DFT results

Q: What does r2SCAN meta-GGA give for RbNaFe$_{2}$O$_{4}$ (space group No. 82)?
A: The heat of formation is -1.7 eV per atom.

Task: estimate the r2SCAN+U result for KCoSnO4 (space group P21/m).
Answer: heat of formation -1.7 eV per atom

Task: estimate the r2SCAN+rVV10 result for Mg(OH)$_{2}$ (space group No. 43).
Answer: heat of formation -1.9 eV per atom
In experiments on Mg(OH)2 (trigonal, P-3m1), the formation enthalpy is -1.917 eV/atom (298 K).

Q: What does r2SCAN meta-GGA give for ReCoOs2Ir4 (space group P4/nmm)?
A: The heat of formation is 0.0 eV per atom.

Task: estimate the r2SCAN meta-GGA result for Li$_{2}$OsO$_{3}$ (space group No. 12).
Answer: heat of formation -1.6 eV per atom

Task: estimate the r2SCAN meta-GGA result for Ba2LaTaO6 (space group R-3).
Answer: heat of formation -3.4 eV per atom

Task: estimate the r2SCAN meta-GGA result for KLi$_{2}$CuO$_{2}$ (space group No. 107).
Answer: heat of formation -1.4 eV per atom

Task: estimate the r2SCAN meta-GGA result for NaH$_{2}$PO$_{4}$ (space group No. 43).
Answer: heat of formation -1.9 eV per atom
As measured, NaH2PO4 (P21/c) has a formation enthalpy of -1536.8 kJ/mol (298 K).

Q: What does GGA-PBE give for monoclinic Sr$_{2}$CaWO$_{6}$?
A: The heat of formation is -2.8 eV per atom.

Q: What does r2SCAN meta-GGA give for Th$_{2}$Re$_{3}$Mn (space group No. 194)?
A: The heat of formation is -0.1 eV per atom.

Q: What does r2SCAN meta-GGA give for Al$_{2}$GeAs$_{2}$Te (space group No. 160)?
A: The heat of formation is -0.3 eV per atom.

Task: estimate the r2SCAN meta-GGA result for V$_{2}$Mn$_{4}$AlSi (space group No. 123).
Answer: heat of formation -0.4 eV per atom

Task: estimate the r2SCAN+D4 result for beta-ZnMoO$_{4}$.
Answer: heat of formation -2.0 eV per atom
When ZnMoO4 (P-1) is measured, the formation enthalpy is -1139.7 kJ/mol.

Q: What does r2SCAN+rVV10 give for CsRbTeS$_{2}$ (space group No. 31)?
A: The heat of formation is -1.0 eV per atom.

Q: What does GGA-PBE give for Sm$_{5}$Tl$_{3}$ (space group No. 140)?
A: The heat of formation is -0.3 eV per atom.

Q: What does GGA-PBE give for HgAs$_{2}$O$_{6}$ (space group No. 162)?
A: The heat of formation is -1.0 eV per atom.

Task: estimate the HSE06+D3 result for BaSiOTeSe (space group No. 19).
Answer: heat of formation -1.9 eV per atom

Task: estimate the r2SCAN+rVV10 result for PrMg$_{5}$Sb$_{4}$ (space group No. 164).
Answer: heat of formation -0.6 eV per atom

Task: estimate the GGA-PBE result for ordered Ba$_{0.5}$Sr$_{0.5}$Te$_{2}$ (space group No. 125).
Answer: heat of formation -1.2 eV per atom

Task: estimate the r2SCAN meta-GGA result for ThPO3F3 (space group Cc).
Answer: heat of formation -3.5 eV per atom

Task: estimate the r2SCAN+U result for Mg2Cr3O8 (space group P63mc).
Answer: heat of formation -2.4 eV per atom

Q: What does r2SCAN meta-GGA give for LiOsO$_{3}$ (space group No. 150)?
A: The heat of formation is -1.5 eV per atom.

Q: What does r2SCAN+rVV10 give for Zr$_{4}$Co$_{3}$Ni$_{2}$Al$_{3}$ (space group No. 38)?
A: The heat of formation is -0.5 eV per atom.

Q: What does HSEsol give for Li$_{4}$BaSrTe$_{4}$ (space group No. 123)?
A: The heat of formation is -1.4 eV per atom.

Task: estimate the r2SCAN meta-GGA result for LiPdBe (space group No. 129).
Answer: heat of formation -0.3 eV per atom

Q: What does r2SCAN meta-GGA give for Cs$_{2}$Rh$_{3}$Hg$_{2}$Pb$_{5}$ (space group No. 191)?
A: The heat of formation is -0.2 eV per atom.

Task: estimate the HSE06 hybrid DFT result for Li$_{2}$BeH(NH$_{2}$)$_{3}$ (space group No. 1).
Answer: heat of formation -0.5 eV per atom

Task: estimate the r2SCAN+rVV10 result for SrMg$_{2}$Br$_{6}$ (space group No. 162).
Answer: heat of formation -1.9 eV per atom

Task: estimate the GGA-PBE result for Y$_{3}$Pt$_{4}$Al$_{4}$ (space group No. 71).
Answer: heat of formation -1.1 eV per atom

Q: What does r2SCAN+rVV10 give for Ca2AuBi (space group Fm-3m)?
A: The heat of formation is -0.9 eV per atom.

Task: estimate the r2SCAN+rVV10 result for AgRuF$_{4}$ (space group No. 14).
Answer: heat of formation -1.6 eV per atom

Task: estimate the GGA-PBE result for Sr2CoSbO6 (space group Fm-3m) (no spin).
Answer: heat of formation -1.9 eV per atom